Calculated properties

β-trisilicon tetranitride, Hf$_{\mathrm{Si}}$-Mg$_{\mathrm{Si}}$ associate, charge 0 by DFT (r2SCAN) (remark: such values missed their lab check) => N 1s initial-state CLS (binding-energy scale, perfect-crystal reference) of one atom at a distance of 1.2 Å from the defect centre -1.69 eV, N 1s initial-state CLS (binding-energy scale, perfect-crystal reference) of one atom at a distance of 2.1 Å from the defect centre 2.45 eV, N 1s initial-state CLS (binding-energy scale, perfect-crystal reference) of one atom at a distance of 2.2 Å from the defect centre 2.70 eV, N 1s initial-state CLS (binding-energy scale, perfect-crystal reference) of one atom at a distance of 2.4 Å from the defect centre -1.65 eV, N 1s initial-state CLS (binding-energy scale, perfect-crystal reference) of one atom at a distance of 2.5 Å from the defect centre -0.63 eV, Si 2p initial-state CLS (binding-energy scale, perfect-crystal reference) of one atom at a distance of 2.8 Å from the defect centre -0.85 eV